Simulation summary

Crystal	System	Theory	Remark	C_Q(⁷¹Ga) [MHz]	Asymmetry parameter η of the electric field gradient tensor
InGaZnO4 (amorphous, low density, 5.53 g/cm³)	Ga atom (bonded to 4 O at 1.83 to 1.98 Å), non-defective cell, melt-quench realization 6	DFT-r2SCAN	such values missed their lab check; a learned potential made the glass	21.3	0.60